- PbTiO3 (space group R3m): r²SCAN formation energy per atom -2.53 eV per atom [experiment: PbTiO3 (distorted CaTiO3 type, P4mm): formation enthalpy = -286.5 kcal/mol (298 K)]
- ZrNb3 (space group P4/nmm): r²SCAN formation energy per atom 0.04 eV per atom
- orthorhombic Rb₂PdSe₂ (space group #71): r²SCAN+rVV10 formation energy per atom -1.05 eV per atom
- tetragonal Li₂ZnGeTe₄ (space group #82): r²SCAN formation energy per atom -0.62 eV per atom
- cubic OsIrP (space group #216): r²SCAN formation energy per atom -0.16 eV per atom
- Na2VO2N (space group C2221): r²SCAN+rVV10 formation energy per atom -1.85 eV per atom
- Rh3PtPbSb3 (space group P3m1): GGA-PBEsol formation energy per atom -0.38 eV per atom
- hexagonal LiBaAu (space group #187): GGA-PBE formation energy per atom -0.54 eV per atom
- tetragonal CsAlAs₂ (space group #136): r²SCAN+rVV10 formation energy per atom -0.63 eV per atom
- orthorhombic CaPdSb (space group #62): r²SCAN formation energy per atom -1.01 eV per atom
- InSiHS (space group P-3m1): r²SCAN+rVV10 formation energy per atom -0.32 eV per atom
- CsAu3 (space group Cmcm): r²SCAN formation energy per atom -0.27 eV per atom
- HgNbO3 (space group C2/m): HSE formation energy per atom -2.02 eV per atom
- tetragonal CaSnTe₂ (space group #123): r²SCAN+rVV10 formation energy per atom -1.09 eV per atom
- tetragonal Sc₂RuAg₂ (space group #139): GGA-PBEsol formation energy per atom -0.44 eV per atom
- orthorhombic BiMgO(BO₃) (space group #62): r²SCAN+rVV10 formation energy per atom -2.26 eV per atom
- hexagonal Na₂BaHg₃As₃ (space group #189): r²SCAN formation energy per atom -0.44 eV per atom
- Y2C (space group Fd-3m): r²SCAN+rVV10 formation energy per atom -0.41 eV per atom
- monoclinic KH₂PO₃S (space group #8): r²SCAN formation energy per atom -1.61 eV per atom
- rhombohedral BiCuTe₃ (space group #160): GGA-PBE formation energy per atom -0.01 eV per atom
- hexagonal RbZrS₂ (space group #194): r²SCAN formation energy per atom -1.72 eV per atom
- YRu (space group Pm-3m): r²SCAN+rVV10 formation energy per atom -0.28 eV per atom
- rhombohedral CsInO₂ (space group #166): r²SCAN formation energy per atom -1.63 eV per atom
- tetragonal Re₂OsSi₂ (space group #139): GGA-PBEsol formation energy per atom -0.34 eV per atom